Simulation summary

When ordered WSe₀.₈S₁.₂ (R3m) is calculated with r²SCAN+D4, the magnetic moment is 0.00 Bohr magnetons per atom.